Computed values

Formula	Symmetry	Theory	Remark	Energy of mixing ΔE_mix (reference states: K2Na2OI2 and K2Na2OCl2, both in space group I4/mmm) [meV per atom]
orthorhombic ordered K2Na2OI1.5Cl0.5	Amm2	PBE0	doubtful: it includes the strain energy of another functional's geometry	9.583
tetragonal K2Na2OICl	I4mm	BLYP	doubtful: it includes the strain energy of another functional's geometry	12.09